DFT results

Calculations on C3Sn3Si2 in Cm with HSE06 yield a hole effective mass m$_{h}$* harmonically averaged over directions of 0.296 m_0.
With PBEsol, we obtain for AgBi3O4Br2 in Amm2 (remark: doubtful) a hole effective mass m$_{h}$* harmonically averaged over directions of 3.594 m_0.
With PBEsol, we obtain for Bi4MoWO12 in Cm (remark: doubtful) a hole effective mass m$_{h}$* harmonically averaged over directions of 2.006 m_0.
Calculations on orthorhombic YbLaSe$_{3}$ in No. 63 with PBEsol yield a hole effective mass m$_{h}$* harmonically averaged over directions of 0.432 m_0, a Hill-averaged shear modulus G$_{H}$ of 32.46 GPa, a VRH Young's modulus of 84.30 GPa, a Poisson's ratio (Voigt–Reuss–Hill average) of 0.298, a longitudinal sound speed in the polycrystalline material of 4.005 km/s and an aggregate shear-wave velocity V$_{S}$ of 2.146 km/s.
With HISS, we obtain for chalcopyrite ZnGeSb$_{2}$ in No. 122 a hole effective mass m$_{h}$* harmonically averaged over directions of 0.111 m_0.
Calculations on monoclinic AgSrO$_{2}$ in No. 12 with HSE06 yield a hole effective mass m$_{h}$* harmonically averaged over directions of 0.882 m_0.
Calculations on monoclinic Mo$_{2}$WS$_{3}$Te$_{3}$ in No. 8 with rVV10 yield a hole effective mass m$_{h}$* harmonically averaged over directions of 0.957 m_0, a Hill-averaged shear modulus G$_{H}$ of 30.71 GPa, a VRH Young's modulus of 76.83 GPa and a Poisson's ratio (Voigt–Reuss–Hill average) of 0.251.
Calculations on a free-standing 2D crystal of monoclinic MoWS$_{3}$Se in No. 12 (layer number N = 1) with SCAN+rVV10 (remark: doubtful) yield a hole effective mass m$_{h}$* harmonically averaged over directions of 0.467 m_0.
Calculations on Sn2GeSi3N8 in Cc with HSE06 (remark: doubtful) yield a hole effective mass m$_{h}$* harmonically averaged over directions of 1.446 m_0.
With SCAN, we obtain for Rb3KNa2Li2Te4 in Fmm2 (remark: doubtful) a hole effective mass m$_{h}$* harmonically averaged over directions of 1.003 m_0.
Calculations on monoclinic Sc$_{3}$NdO$_{8}$ in No. 8 with HSE06 yield a hole effective mass m$_{h}$* harmonically averaged over directions of 3.360 m_0 and a largest single-site spin moment (m$_{max}$) of 2.861 μB.
With PBEsol, we obtain for tetragonal AlScAs$_{2}$S$_{8}$ in No. 81 (remark: doubtful) a hole effective mass m$_{h}$* harmonically averaged over directions of 1.862 m_0.
With r2SCAN, we obtain for orthorhombic SnTiZr$_{2}$O$_{8}$ in No. 21 (remark: doubtful) a hole effective mass m$_{h}$* harmonically averaged over directions of 5.369 m_0.
Calculations on monoclinic Al$_{4}$GaInP$_{2}$Sb$_{4}$ in No. 8 with HSE06 yield a hole effective mass m$_{h}$* harmonically averaged over directions of 0.201 m_0, a Hill-averaged shear modulus G$_{H}$ of 35.97 GPa, a VRH Young's modulus of 90.42 GPa, an enthalpy of mixing ΔH$_{mix}$ from the Imm2 end members GaAl$_{2}$PSb$_{2}$ and InAl$_{2}$PSb$_{2}$ of 1.134 meV atom⁻¹, a Poisson's ratio (Voigt–Reuss–Hill average) of 0.257 and a Vickers hardness H$_{V}$ from an empirical formula of 5.431 GPa.
Calculations on monoclinic ZnCd$_{4}$Te$_{5}$ in No. 8 with N12 yield a hole effective mass m$_{h}$* harmonically averaged over directions of 0.156 m_0.
With PBEsol, we obtain for rhombohedral IrKS$_{2}$ in No. 160 a hole effective mass m$_{h}$* harmonically averaged over directions of 0.957 m_0, a Hill-averaged shear modulus G$_{H}$ of 40.05 GPa, a VRH Young's modulus of 102.3 GPa, an elastic modulus C$_{11}$ of 169.3 GPa and an elastic modulus C$_{12}$ of 60.91 GPa.
Calculations on monoclinic Ga$_{2}$Ba$_{2}$O$_{5}$ in No. 12 with TASK (remark: doubtful) yield a hole effective mass m$_{h}$* harmonically averaged over directions of 3.267 m_0.
Calculations on hexagonal Ca$_{3}$STe$_{2}$ in No. 194 with PBEsol yield a hole effective mass m$_{h}$* harmonically averaged over directions of 0.339 m_0, a Hill-averaged shear modulus G$_{H}$ of 25.28 GPa, a VRH Young's modulus of 63.92 GPa, an elastic modulus C$_{11}$ of 76.04 GPa and an elastic modulus C$_{12}$ of 28.21 GPa.
Calculations on triclinic NaBH$_{3}$ in No. 2 with r2SCAN yield a hole effective mass m$_{h}$* harmonically averaged over directions of 1.407 m_0.
Calculations on rhombohedral Al$_{3}$InP$_{3}$Sb in No. 160 with LDA yield a hole effective mass m$_{h}$* harmonically averaged over directions of 0.255 m_0.
Calculations on monoclinic HfTl$_{2}$Br$_{2}$I$_{4}$ in No. 12 with WC yield a hole effective mass m$_{h}$* harmonically averaged over directions of 1.352 m_0.
Calculations on a free-standing 2D crystal of monoclinic Mo$_{3}$W$_{2}$Se$_{10}$ in No. 8 (layer number N = 1) with r2SCAN+D3(BJ) yield a hole effective mass m$_{h}$* harmonically averaged over directions of 0.525 m_0.
Calculations on a sheet of InSbSSe2 in P3m1 (1 layer) with HLE17 yield a hole effective mass m$_{h}$* harmonically averaged over directions of 0.542 m_0.
Calculations on Rb2MgSnTe4 in I-42m with SCAN yield a hole effective mass m$_{h}$* harmonically averaged over directions of 0.743 m_0.
Calculations on tetragonal MnLiNaI$_{4}$ in No. 82 with HSE06 yield a hole effective mass m$_{h}$* harmonically averaged over directions of 1.102 m_0, a Hill-averaged shear modulus G$_{H}$ of 2.54 GPa, a VRH Young's modulus of 6.77 GPa, an elastic modulus C$_{11}$ of 9.06 GPa, an elastic modulus C$_{12}$ of 4.54 GPa and an elastic modulus C$_{13}$ of 6.01 GPa.
Calculations on monoclinic Sr$_{4}$PSbI$_{2}$ in No. 10 with TM (remark: doubtful) yield a hole effective mass m$_{h}$* harmonically averaged over directions of 0.579 m_0.
Calculations on orthorhombic Ti$_{2}$N$_{2}$S in No. 36 with LDA yield a hole effective mass m$_{h}$* harmonically averaged over directions of 1.392 m_0.
With PBEsol, we obtain for orthorhombic GaAl$_{3}$Sb$_{2}$As$_{2}$ in No. 35 a hole effective mass m$_{h}$* harmonically averaged over directions of 0.142 m_0, a Hill-averaged shear modulus G$_{H}$ of 33.81 GPa, a VRH Young's modulus of 85.63 GPa, a max. Γ phonon freq. (computed cell) of 353.0 cm^-1, an enthalpy of mixing ΔH$_{mix}$ from the P$\bar{4}$3m end members Al$_{3}$GaSb$_{4}$ and Al$_{3}$GaAs$_{4}$ of 32.60 meV atom⁻¹ and a Poisson's ratio (Voigt–Reuss–Hill average) of 0.266.
Calculations on GaAlSSe2 in Cc with MS1 yield a hole effective mass m$_{h}$* harmonically averaged over directions of 0.643 m_0.
With LDA, we obtain for CuAgB2Se4 in I-4 (remark: doubtful) a hole effective mass m$_{h}$* harmonically averaged over directions of 0.495 m_0.
Calculations on a free-standing 2D crystal of orthorhombic ZnLiCl$_{3}$ in No. 36 (layer number N = 1) with LDA yield a hole effective mass m$_{h}$* harmonically averaged over directions of 1.051 m_0.
With LDA, we obtain for a free-standing 2D crystal of orthorhombic ScOCl (scandium oxychloride) in No. 59 (N = 2 layers) (remark: doubtful) a hole effective mass m$_{h}$* harmonically averaged over directions of 0.730 m_0.